First-principles data

crystal; case; functional; remark; initial-state Zn 1s core-level shift (CLS) from the mean Zn binding energy in the defect-free film [eV]; Zn 1s binding energy shift in the initial-state approximation, relative to the same atom without the defect [eV]
amorphous Ga-Zn-O with Ga:Zn = 1:5; "Zn atom (bonded to 4 O; 3.06 Å from the defect) at an O vacancy holding two H (charge +2; as one H on metal and a hydroxyl; the missing O was bonded to 4 Zn; nearest metals Zn at 1.9 Å, Zn at 1.9 Å, Zn at 2.3 Å, Zn at 2.9 Å and Zn at 3.1 Å)"; DFT (r2SCAN); "not checked against measurements; a learned potential made the glass; without the cell's charged background, about 0.2 eV higher per unit of positive charge; with the core hole its sign may differ"; 0.36; 0.06
amorphous Ga-Zn-O with Ga:Zn = 1:2; "Zn atom (bonded to 4 O; 3.59 Å from the defect) at an O vacancy (charge 0; the missing O was bonded to 1 Ga and 3 Zn; nearest metals Zn at 1.4 Å, Ga at 1.7 Å, Zn at 1.9 Å, Zn at 2.4 Å and Zn at 3.4 Å)"; DFT (r2SCAN); "not checked against measurements; a learned potential made the glass; with the core hole its sign may differ"; 0.02; -0.07